Simulation summary

Crystal	System	Method	Remark	ω_harm (lowest mode of the band) [cm⁻¹]	Harmonic vibrational frequency of the band's highest mode [cm⁻¹]
SiO2 (amorphous, surface OH: 4.1 nm⁻²)	band of the rock of CH3 bonded to N (mixed with the antisymmetric Si-O stretch of O bonded to two Si; the 3rd highest in wavenumber of 6 such; 6 modes per cell) at the reacting site after the step O-H* + SiMe2(NMe2)2 → O-SiMe(NMe2)2* + CH4, simulation cell of 1.5 nm²	r2SCAN+rVV10	such values missed their lab check in r2SCAN+rVV10; one small patch, and a learned potential made the glass; the product may have lower forms	1093	1178